First-principles data

Crystal; System; Method; Remark; Nuclear quadrupole coupling constant C_Q of ¹⁷O [MHz]
low-density amorphous InGaZnO4 (4.75 g/cm³); O atom (bonded to 1 In and 2 Ga at 1.81 to 2.26 Å), pristine, quenched model 1; r2SCAN with semicore states; "such values missed their lab check; a learned potential made the glass"; 5.40